DFT results

We ran LDA on the (100) surface of NbCu$_2$ in #139 (film thickness 6.8 Å) (remark: doubtful: it includes the strain energy of another functional's geometry) and found that its surface energy σ is 2.4 J/m².